- La2CuGa4Al3 in P-4m2, no. 115, neutral Va_La, 30-atom simulation cell, with respect to the elemental phases: HSE (remark: doubtful: it includes the strain energy of another functional's geometry) formation energy 3.92 eV
- (010)-oriented CuHgSI surface in Pna21, no. 33, slab thickness = 8.3 Å: PET-OMat-S (machine-learned potential) surface energy 0.18 J/m2
- Pb2Sn4S3Se3 in P2/m, no. 10, Sb_Sn (site 1 of 2), 1 of 8 replaced: PET-OMAD-S (machine-learned potential) substitution energy 0.80 eV
- SrW2O6 in C2/m, (010) surface, 8.8 Å film: DFT-LDA (remark: doubtful: it includes the strain energy of another functional's geometry) surface energy 1.29 J/m2
- ScAsO3 in R3m, no. 160: HSE12s calculated band gap 5.81 eV
- Bi2Sb2STe5 in P-1, no. 2: rVV10 lattice constant a 4.366 Å, lattice constant b 7.541 Å, lattice constant c 10.53 Å
- SrCa2Ag9 in C2/m, no. 12, neutral Ca_i, 36-atom simulation cell, with respect to the elemental phases: OFR2 (remark: doubtful: it includes the strain energy of another functional's geometry) formation energy 1.71 eV
- HfW2TiSi4 in Pm, Ga substituting for Si (site 1 of 4), 1 in 16: DFT-LDA (remark: doubtful: it includes the strain energy of another functional's geometry) substitution energy 0.85 eV
- Ba2AuO2Cl in R-3m, no. 166, neutral Va_Au, periodic cell with 42 atoms: r2SCAN+D3(BJ) calculated widest gap near the Fermi level 2.712 eV, calculated gap between filled and empty levels 0.000 eV
- (100)-oriented Sr2As surface in I4/mmm, no. 139, slab thickness = 9.5 Å: HSEsol calculated band gap 0.00 eV
- Ga5Al3As6Sb2 in Pm, no. 6, neutral Ga_Sb (next to 1 Al and 3 Ga), 32-atom simulation cell, with respect to the elemental phases: r²SCAN (remark: doubtful) formation energy 1.50 eV
- Cd4SnS4Se in R3m, (11-20) surface, 7.8 Å film: HSE ionization potential 5.24 eV
- WMoGe2Si2 in Amm2: PET-MAD-S 1.6 (machine-learned potential) lowest optical phonon at the zone centre (negative if imaginary) 155.4 cm⁻¹
- Sc3Sb2Te in P63/mmc, no. 194, neutral Te_Sc (next to 6 Sb), 48-atom simulation cell, with respect to the elemental phases: MS-B86bl (remark: doubtful: it includes the strain energy of another functional's geometry) formation energy 4.51 eV
- stannite-type Cu2ZnSnS4, Si_Cu, 1 of 8 replaced: HSE calculated widest gap near the Fermi level 0.652 eV, calculated gap between filled and empty levels 0.000 eV
- (001)-oriented ScRhAs surface in Pnma, no. 62, slab thickness = 15.0 Å: vdW-DF-C09 (remark: doubtful: it includes the strain energy of another functional's geometry) surface energy 2.11 J/m2